First-principles data

crystal & symmetry & method & remark & enthalpy of mixing ΔH_mix from the I4/mcm end members W2Al and W2C [meV/atom] \\
\hline
W4AlC & I422 & MS-PBEl & doubtful: the cell and its end members may not have kept one structure & 172.0 \\